DFT results

BiCaGaO₅ [C2/c, No. 15] was studied in r2SCAN, where its E(VB) − E(VB−1) equals 0.13 eV.
BC₄KO₈ [Cmcm, No. 63] was studied in r2SCAN, where its E(VB) − E(VB−1) equals 0.00 eV.
F₆Na₂Th [P321, No. 150] was studied in r2SCAN, where its E(VB) − E(VB−1) equals 0.00 eV.
K5La4Si4O16F [I-4] was studied in r2SCAN, where its E(VB) − E(VB−1) equals 0.00 eV.
Within r2SCAN+rVV10, C₄H₆CdO₂S₄ [C2/c, No. 15] is found to have an E(VB) − E(VB−1) of 0.01 eV.
Cs₃F₉SrZn₂ [P3̄m1, No. 164] was studied in r2SCAN, where its E(VB) − E(VB−1) equals 0.00 eV.
KTl2SbBr6 [R3] was studied in r2SCAN+rVV10, where its E(VB) − E(VB−1) equals 0.46 eV.
Within r2SCAN+rVV10, AcAgS2 [P-421m] is found to have an E(VB) − E(VB−1) of 0.38 eV.
Within r2SCAN+rVV10, Ag₃Ce₂KS₆ [C2/m, No. 12] is found to have an E(VB) − E(VB−1) of 0.06 eV.
C₉H₁₂N₈ [P1̄, No. 2] was studied in r2SCAN+rVV10, where its E(VB) − E(VB−1) equals 0.01 eV.
Cs₂HfHo₂S₆ [C2/m, No. 12] was studied in r2SCAN+rVV10, where its E(VB) − E(VB−1) equals 0.00 eV.
CaNaPS₄ [P2₁/m, No. 11] was studied in r2SCAN, where its E(VB) − E(VB−1) equals 0.08 eV.
C₉H₆O₂ [P1̄, No. 2] was studied in r2SCAN+rVV10, where its E(VB) − E(VB−1) equals 0.07 eV.
BiO₆Pr₃ [R3̄, No. 148] was studied in r2SCAN, where its E(VB) − E(VB−1) equals 0.37 eV.
Within r2SCAN, BeS₅Zn₄ [I4̄m2, No. 119] is found to have an E(VB) − E(VB−1) of 0.00 eV.
Within r2SCAN+rVV10, RbBaAsS4 [P21/m] is found to have an E(VB) − E(VB−1) of 0.14 eV.